Simulation summary

cubic lithium hexahydridoplatinate(IV) in Fm-3m, no. 225, (111) face, 15.3 Å film by r2SCAN meta-GGA → electron affinity χ 2.88 eV
HfZrS3Se in C2/m, sheet, 5 layers by rVV10 → electron affinity χ 5.42 eV
Zr3Ag5 in P4/mmm, (110) surface, 7.1 Å film by r2SCAN meta-GGA → density of states within about 0.2 eV of the Fermi energy 0.690 states/eV per atom
monoclinic Sn2SrZn in P21/m, no. 11 by HISS → calculated E_g 0.00 eV
orthorhombic Al3Cd2MgSc2 in Immm, no. 71 by LAK (remark: doubtful: it includes the strain energy of another functional's geometry) → E_f -0.21 eV atom⁻¹
AuSnSb2 in Cmmm, (100) surface, 5.9 Å film by r2SCAN meta-GGA → surface energy 0.30 J m⁻²
monoclinic RuSiTa in P21/m, no. 11, (010) face, 7.4 Å film by HISS+SOC (remark: doubtful: it includes the strain energy of another functional's geometry) → surface energy 3.11 J m⁻²
Sr8MgIn2 in Immm, Al substituting for In, 1 in 6 by r2SCAN meta-GGA → density of states within about 0.4 eV of the Fermi energy 0.799 states/eV per atom